Simulation summary

* bare Ta(110), C atom (in C8H10O2Ru; bonded to 2 H, C and Ru; one of 2 alike) of the adsorbed product of the step Ru(dmbd)(CO)3 → Ru(dmbd)(CO)2* + CO* (dmbd = 2,3-dimethylbutadiene), coverage 0.81 per nm²: r2SCAN on r2SCAN+rVV10 geometries (remark: the product may have lower forms) atoms-in-molecules (AIM) charge on C in the ground state -0.14 e, C Bader charge (core-hole state, incl. hole charge) -1.23 e, increase in the adsorbate's Bader electron population with the core hole (an overestimate of the charge transfer) 0.77, highest minus lowest initial-state C 1s core-level shift (CLS) among like atoms 0.19 eV